Simulation summary

the decomposition of TiI4* to TiI3* + I* over aluminum-terminated Al3Ti(110) with preadsorbed hydrogen (17.1 atoms/nm²) (A = 1.4 nm²) was studied in r2SCAN+rVV10//rev-vdW-DF2 (remark: the same calculation in rev-vdW-DF2 missed its lab check on clean surfaces' barriers; the surface itself rearranges; the layer rearranges into a higher form than its reference, and a lower one may exist; an adsorbed state may be short-lived; it may split as it lands; the search may have missed a lower arrangement of the layer), where its forward activation barrier from the adsorbed reactant equals 0.00 eV.

Within optB88-vdW//rev-vdW-DF2, CH3N adsorbed on Al/Cu-terminated θ-CuAl2(101) (remark: the same calculation in rev-vdW-DF2 missed its lab check) is found to have a formation energy w.r.t. CH4(g) + NH3(g) + H2(g) of 0.10 eV.